Computed values

formula	symmetry	case	measured	functional	remark	calculated band gap [eV]
Na3ScF2Br4	I4/mmm, tetragonal	-	-	HSE03	-	4.70
lead dichloride (PbCl2)	P-3m1, trigonal	-	PbCl2 (orthorhombic, Pnma): band gap = 4.88 eV (298 K)	GW (G0W0@PBE)	-	4.25
Ti3Co3Ge2Si	P-62m, hexagonal	ε_biax = -4.5% in the (0001) plane	-	LDA	-	0.00
SnSiO4	P21	-	-	HSE06@PBE	-	4.50
TaWN2	P3m1, trigonal	-	-	vdW-DF-C09	-	0.00
Zr2AlN MAX phase	-	ε_biax = +0.8% in the (0001) plane	-	PBE	-	0.00
Zr2PtNiGe2	P-4m2, tetragonal	fixed Ti2PtNiGe2 cell	-	r²SCAN+rVV10	-	0.52
macedonite (lead titanium oxide)	-	-	-	GW (G0W0@PBE)	-	3.49
InAl2PAs2	Imm2, orthorhombic	+2.4% biaxial strain in (010), no Poisson relaxation	-	HSE06@PBE	-	1.61
HgMg7S6Se2	Cm, monoclinic	-	-	HSE06	-	2.84
rocksalt barium monoselenide	Fm-3m, cubic	-	band gap = 3.7 eV	PBE0@PBE	-	3.50
NbMoS3Se	P3m1, trigonal	at 0.5 gigapascals	-	rev-vdW-DF2	-	0.00
YSc2AlN4	P2/m, monoclinic	uniaxial [010] strain of -4.5%	-	PBE	doubtful: so small a gap may close between the k-points	0.09
TlI	Cmcm	-	band gap = 2.79 eV	HSE06@PBE	-	2.52
silicon(IV) selenide (SiSe2)	P3_121, trigonal	ε_biax = -1% in the (0001) plane	unstrained SiSe2 (phase not stated): band gap = 2.4 eV	GW (G0W0@PBEsol)	-	2.18
GaAlN2	P3m1	-1% biaxial strain in the (0001) plane	-	GW (G0W0@PBE)	-	4.36
Ga2AlAs3	P3m1, trigonal	-	-	PBEsol	-	0.70
Sn5ZnO6	Cm	-	-	r2SCAN	-	1.00
NaSbF6	Fm-3m	-0.8% uniaxial strain along [110]	-	r2SCAN	-	5.83
LiOsGe2O6	Fm-3m, cubic	fixed LiOsPb2O6 cell	-	PBEsol	-	0.00
ordered Al0.75Ga0.25Sb	P-43m, cubic	-	-	PBE	-	0.39
In3AlGaSb5	Cm	-	-	PBE+D4	doubtful: so small a gap may close between the k-points	0.04
3C-aluminium nitride	-	uniaxial [111] strain of +0.8%	unstrained AlN (zincblende, F-43m): band gap = 5.34 eV	GW (G0W0@PBE)	-	4.61
BaTiV2O8	I-4m2, tetragonal	at 6 gigapascals	-	HSE06	-	2.88